First-principles data

C2CaO6Sr (Pmc2_1), V_Sr, in the growth that favours it most
functional: r2SCAN with HSE06 band edges
remark: further charges may be stable
ΔE_f(q = +2) with the Fermi energy at the VBM: 4.52 eV
ΔE_f(q = 0) with the Fermi energy at the VBM: 4.01 eV
ΔE_f(q = -1) with the Fermi energy at the VBM: 4.17 eV
ΔE_f(q = -2) with the Fermi energy at the VBM: 6.63 eV